Computed values

Q: What does binary-encounter-Bethe (BEB) theory on Hartree-Fock orbitals with an ωB97M-V threshold give for gaseous Sb(CF3)2 (name: bis(trifluoromethyl)antimony) (remark: not checked against measurements)?
A: The electron-impact ionization rate constant (Maxwellian EEDF, T_e = 2 eV) is 1.8e-16 m³/s, the electron-impact ionization rate constant (Maxwellian EEDF, T_e = 3 eV) is 1.4e-15 m³/s, the electron-impact ionization rate constant (Maxwellian EEDF, T_e = 5 eV) is 9.5e-15 m³/s and the electron-impact ionization rate constant (Maxwellian EEDF, T_e = 10 eV) is 5.7e-14 m³/s.

Task: estimate the transition-state theory on HSE06-D3(BJ)//r²SCAN+rVV10 result for the reaction Ru(tmm)(CO)3 → Ru(tmm)(CO)2* + CO (Ru(tmm)(CO)3 = tricarbonyl(trimethylenemethane)ruthenium) at a full inhibitor layer of trimethoxy(phenyl)silane (bound by SiPh(OMe)3 + H* → SiC8H11O2* + CH4O; 2.1 per nm²), less one molecule per cell, on amorphous SiO₂ with 4.1 OH/nm² (1.45 nm² slab cell, gas phase at 10 Pa) (remark: not checked against measurements; an unconfirmed saddle; one patch of a glass that a learned potential made; the reference layer relaxed to a lower form; the slab has a lower form; with estimated vibrations).
Answer: log10 of the net rate per site in s⁻¹ at 150 °C, ignoring competing reactions -13.6, log10 of the net rate per site in s⁻¹ at 250 °C, ignoring competing reactions -11.3 and log10 of the net rate per site in s⁻¹ at 350 °C, ignoring competing reactions -9.8

Task: estimate the r²SCAN+rVV10 result for Ruddlesden-Popper Ba2SnO4 (stress-free, space group I4/mmm) (remark: not checked against measurements).
Answer: mean bond distance around Ba 2.839 angstrom, shortest nearest-neighbour bond length at Ba sites 2.627 angstrom, effective co-ordination number of barium 8.7, maximum Ba displacement from the ideal position 0.05 angstrom, mean bond distance around Sn 2.070 angstrom and shortest nearest-neighbour bond length at Sn sites 2.067 angstrom

Task: estimate the HSE06 on r²SCAN geometries result for cleavage along the (0001) plane of Al₂O₃ (space group R3̄c) (corundum phase, Al termination on both faces, interlayer spacing 0.48 Å at the cleavage plane) (remark: not checked against measurements).
Answer: relaxed work of separation W_sep in the 1×1 surface cell (both surfaces combined) 3.46 J m⁻²